| Formula | Case | Functional | Remark | Result |
|---|---|---|---|---|
| SiHCl3_ad on the CoSi(100) facet terminated by both Co and Si and already bearing Cl adatoms at an areal density of 8.5 nm⁻² | A = 1.17 nm² | rev-vdW-DF2 | this method missed its lab check on clean surfaces; the surface itself rearranges | binding energy to the surface (negative if bound) -0.35 eV |
| Si2H6 adsorbed on the (110) face of molybdenum with an existing adlayer of 2.3 acac/nm² | 1.75 nm² cell, acac: acetylacetonate | RPBE//rev-vdW-DF2 | the same calculation in rev-vdW-DF2 missed its lab check on clean surfaces; it may split as it lands; the layer has a lower arrangement that the search missed | binding energy to the surface (negative if bound) -0.14 eV |
| Ru(acac)2(CO)2 adsorbed on Ru(0001) precovered with 7.5 O per nm² | 1.59 nm² cell, acac: acetylacetonate | RPBE//rev-vdW-DF2 | the same calculation in rev-vdW-DF2 missed its lab check on clean surfaces | binding energy to the surface (negative if bound) 1.73 eV; change in adsorption energy relative to the clean surface (positive = weaker binding) 1.20 eV |
| AlI3 adsorbed on Al/Sc-terminated Al3Sc(111) precovered with 2.5 (MeCp) per nm² | A = 2.03 nm² | optB88-vdW//rev-vdW-DF2 | the same calculation in rev-vdW-DF2 missed its lab check on clean surfaces; the surface itself rearranges; it may split as it lands; may include a further rebuilding of the surface | binding energy to the surface (negative if bound) -1.64 eV |
| (CH3)3CNH2 adsorbed on Ir(111) with a precoverage of 7.8 NH nm⁻² | A = 1.03 nm² | r2SCAN+rVV10//rev-vdW-DF2 | the same calculation in rev-vdW-DF2 missed its lab check on clean surfaces; the layer has a lower arrangement that the search missed | binding energy to the surface (negative if bound) -0.72 eV |
| atomic N adsorbed on hydroxylated MgO(111), with 13.1 bridging OH per nm² | adsorbate density 1.09 nm^-2 | RPBE-D3//r2SCAN+rVV10 | not checked against measurements; at best metastable, as a reacted form is lower in r2SCAN+rVV10 | ΔE_ads (negative means binding) -0.15 eV; E(adsorbate/surface) − E(surface) − ½E(N2) 4.91 eV |
| octafluorocyclobutane adsorbed on Si(100)-(2×1), with one NH2 and one H on each dimer, and every NH2 on the same side of the row | molecularly adsorbed at 0.85 per nm² | RPBE-D3//r2SCAN+rVV10 | not checked against measurements | ΔE_ads (negative means binding) -0.19 eV |
| C2H4 adsorbed on GaN(0001), with NH2 on three in four of the top Ga atoms and NH3 on the rest | coverage 0.95 per nm², intact | RPBE-D3//r2SCAN+rVV10 | not checked against measurements; the slab has an unscreened polarization field | ΔE_ads (negative means binding) -0.22 eV |
| Al(CH3)Cl2 on the (100) surface of rhodium | - | RPBE//rev-vdW-DF2 | the same calculation in rev-vdW-DF2 missed its lab check; some starts fell apart, so it may be short-lived | binding energy to the surface (negative if bound) -1.09 eV; formation energy w.r.t. Al(s) + CH4(g) + HCl(g) + H2(g) -2.51 eV |
| AlFI2 at Al-terminated ZrAl3(110) (D0₂₃ phase) | - | RPBE//rev-vdW-DF2 | the same calculation in rev-vdW-DF2 missed its lab check | binding energy to the surface (negative if bound) -1.73 eV; formation energy w.r.t. Al(s) + HF(g) + HI(g) + H2(g) -4.68 eV |
| CoCp(CO)2 adsorbed on bare Pd(111) | molecularly adsorbed at 0.95 per nm² | r2SCAN+rVV10 | this method missed its lab check | ΔE_ads (negative means binding) -2.98 eV |
| pyridine adsorbed on hydroxylated monoclinic ZrO2(-111), with 2.3 terminal OH, 2.3 bridging OH and 2.3 H2O per nm² | coverage 0.75 per nm², intact | RPBE-D3//r2SCAN+rVV10 | not checked against measurements | ΔE_ads (negative means binding) -1.13 eV |
| Cl* on O-precovered, Si-terminated tetragonal WSi2(112) (2.4 O/nm²) | A = 1.24 nm² | r2SCAN+rVV10//rev-vdW-DF2 | the same calculation in rev-vdW-DF2 missed its lab check on clean surfaces; the surface itself rearranges; the layer has a lower arrangement that the search missed | binding energy to the surface (negative if bound) -3.96 eV; change in adsorption energy relative to the clean surface (positive = weaker binding) -0.03 eV |
| NbF5 adsorbed on the Si-terminated (10-12) face of NbSi2 after preadsorption of 6.5 CH3 species per nm² | A = 1.53 nm² | rev-vdW-DF2 | this method missed its lab check on clean surfaces; the surface itself rearranges; an adsorbed state may be short-lived; may include a further rebuilding of the surface | binding energy to the surface (negative if bound) -0.45 eV |
| ZnEt2 adsorbed on hydroxylated α-Al2O3(0001), with 5.1 terminal OH and 5.1 bridging OH per nm² | molecularly adsorbed at 0.73 per nm² | rev-vdW-DF2//r2SCAN+rVV10 | not checked against measurements | ΔE_ads (negative means binding) -0.50 eV |
| SiH2I2(ads) on NiSi2(111) with Si termination and a precoverage of 15.6 Si/nm² | A = 1.15 nm² | RPBE//rev-vdW-DF2 | the same calculation in rev-vdW-DF2 missed its lab check on clean surfaces | binding energy to the surface (negative if bound) 0.28 eV; change in adsorption energy relative to the clean surface (positive = weaker binding) 0.03 eV |